First-principles data

With PET-OMat-S (machine-learned potential), we obtain for W_Pt in PtTe (R-3m) (1 of 14 replaced) (remark: doubtful: it includes the strain energy of another functional's geometry) a substitution energy of 1.74 eV. Calculations on Sn substituting for Si in Sc3SiC (Pm-3m) (1 in 7) with r2SCAN meta-GGA yield a substitution energy of -0.55 eV. With r2SCAN meta-GGA, we obtain for Cr_Mn in TiW2Mn (F-43m) (1 of 8 replaced) a substitution energy of 0.15 eV. With DFT (PBEsol), we obtain for Sb_Cu in rhombohedral perovskite LaCuO3 (1 of 8 replaced) (remark: doubtful) a substitution energy of -2.86 eV. Calculations on C substituting for S in TiS (P63/mmc) (1 in 18) with optB88-vdW (remark: doubtful: it includes the strain energy of another functional's geometry) yield a substitution energy of 2.56 eV. Calculations on Sb_P (site 2 of 2) in Al3NPAs (P1) (1 of 8 replaced) with r2SCAN meta-GGA yield a substitution energy of 2.19 eV. With HSE06 hybrid DFT, we obtain for Mn substituting for W in WMo2Al (P42/mmc) (1 in 8) (remark: doubtful: a missing or small moment may come from starting with too little spin, or none) a substitution energy of 2.27 eV. Calculations on Sb substituting for Te (next to 3 Cd and 1 Mg) in Mg3Cd3S4Te2 (P3m1) (1 in 8) with DFT (PBEsol) yield a substitution energy of 1.29 eV. Calculations on Sn_Cr in L12 CrPt3 (Pm-3m) (1 of 8 replaced) with r2SCAN meta-GGA (remark: doubtful) yield a substitution energy of -0.04 eV. Calculations on Pb_Al (site 4 of 4) in Ta2NbAl9 (I4/mmm) (1 of 36 replaced) with vdW-DF (remark: doubtful: it includes the strain energy of another functional's geometry) yield a substitution energy of 2.89 eV. With DFT-LDA, we obtain for Sb substituting for Te (next to 3 Ti) in TiMnTe4 (P-3m1) (1 in 16) (remark: doubtful: it includes the strain energy of another functional's geometry) a substitution energy of 0.87 eV. With r2SCAN meta-GGA, we obtain for Sb_Ti (3-fold site) in alpha-Ti3AlC2 (1 of 24 replaced) a substitution energy of 4.81 eV. With SevenNet-0 (machine-learned potential), we obtain for Sb_Sn (site 1 of 4) in SnSiGe2 (P3m1) (1 of 12 replaced) a substitution energy of 0.17 eV. Calculations on I_Te (4-fold site) in Sc4GeTe4 (C2/m) (1 of 24 replaced) with r2SCAN meta-GGA yield a substitution energy of -0.21 eV. With DFT-LDA, we obtain for N_C (next to 3 Nb and 2 Ta) in TaNbC2 (P-6m2) (1 of 16 replaced) (remark: doubtful: it includes the strain energy of another functional's geometry) a substitution energy of -2.23 eV. Calculations on Sb_P (next to 3 Al and 1 In) in InAl3P2As2 (P1) (1 of 12 replaced) with HSE06 hybrid DFT (remark: doubtful: it includes the strain energy of another functional's geometry) yield a substitution energy of 0.91 eV. With PET-OMat-S (machine-learned potential), we obtain for In_Zn in SrZn2P2 (P-3m1) (1 of 12 replaced) a substitution energy of 0.96 eV. Calculations on W_Al in chalcopyrite AgAlS2 (1 of 10 replaced) with DFT (PBEsol) yield a substitution energy of 4.33 eV. With DFT (PBEsol), we obtain for Nb_Zr in ZrTiZnGa (I-4m2) (1 of 8 replaced) a substitution energy of 0.38 eV. Calculations on Pt_Au in Zr2AuAl2 (P4/mbm) (1 of 8 replaced) with r2SCAN meta-GGA yield a substitution energy of -1.15 eV. With r2SCAN meta-GGA, we obtain for Te_S in Fr2MgS2 (Ibam) (1 of 12 replaced) a substitution energy of 0.74 eV. Calculations on S substituting for Te in Cu2CdGeSe3Te (Cm) (1 in 4) with SevenNet-l3i5 (machine-learned potential) yield a substitution energy of -0.37 eV. Calculations on Tl_In (9-fold site) in La3NiIn5 (P31m) (1 of 15 replaced) with r2SCAN+SOC (remark: doubtful: it includes the strain energy of another functional's geometry) yield a substitution energy of 0.11 eV. Calculations on Bi_Ge (site 2 of 7) in Ge7SSe3Te3 (Cm) (1 of 28 replaced) with DFT (PBEsol) yield a substitution energy of 0.64 eV.